DFT results

DFT (PBEsol) predicts that BiZr5 [Cmmm] has a bulk modulus of 99 GPa.

r²SCAN+rVV10 predicts that YFeIrSi2 [I-4m2] has a mean density of states in a window of roughly ±0.2 eV centred on E_F of 0.406 states/eV per atom.